Simulation summary

Formula; Symmetry; Case; Functional; Result
Y2C3N6; C2/m; uniaxially strained by -1% along [010]; SevenNet-l3i5 (machine-learned potential); "E(ε) − E(0) 0.371 meV/atom; σ_uniaxial (tensile > 0) -0.914 GPa"
C2Cl2FNS; P212121; (001)-plane biaxial strain: +3.6%; rVV10; "E(ε) − E(0) 2.113 meV/atom; mean biaxial stress (tension positive) 0.428 GPa"
ordered Mn2FeGe0.5Si0.5; P-4m2; (001)-plane biaxial strain: -2.4%; MACE-MPA-0 (machine-learned potential); "E(ε) − E(0) 6.822 meV/atom; mean biaxial stress (tension positive) -3.694 GPa"
Co4Pd; I4/mmm; (100)-plane biaxial strain: +0.75%; MEAM (force field); "E(ε) − E(0) 1.582 meV/atom; mean biaxial stress (tension positive) 2.831 GPa"